* SnGeSi14 [Cm]: DFT-PBE (remark: doubtful: it includes the strain energy of another functional's geometry) ΔE_mix vs. C2/m GeSi7 and C2/m SnSi7 2.616 meV atom⁻¹